Simulation summary

β-Si₃N₄(0001) surface terminated with 6.0 Si-H and 6.0 NH groups per nm², reaction BuSH → SBu* + H* (by S-H scission, opening one of the surface's Si-N bonds; BuSH = butanethiol), A = 1.50 nm² per cell; r²SCAN+rVV10; net Bader charge of the reacting Si atom at the TS: 2.97 e; net Bader charge of the reacting N atom at the TS: -2.04 e; net Bader charge of the reacting S atom at the TS: -0.69 e; net Bader charge of the reacting H atom at the TS: 0.40 e
amorphous SiO₂ film surface with an areal OH density of 4.1/nm², reaction C6H4N3* + H* → benzotriazole at a full inhibitor layer of benzotriazole (bound by benzotriazole + OH* → C6H4N3* + H2O; 2.1 per nm²), A = 1.45 nm² per cell; r²SCAN+rVV10 (remark: one patch of a glass that a learned potential made; the saddle covers only part of the step; the slab has a lower form); net Bader charge of the reacting Si atom at the TS: 3.30 e; net Bader charge of the reacting O atom at the TS: -1.53 e; net Bader charge of the reacting H atom at the TS: 0.60 e